Calculated properties

Crystal & System & Method & Lowest zone-center optical phonon frequency (negative if imaginary) [1/cm] \\
\hline
wurtz-stannite MgCu$_{2}$SiSe$_{4}$ & [010], [100] shear strain component = +6.75% & r2SCAN & 45.54 \\